DFT results

We ran DFT-r2SCAN on Nb$_2$N$_3$ (No. 71) and found that its magnetic moment is 0.0 Bohr magnetons per atom.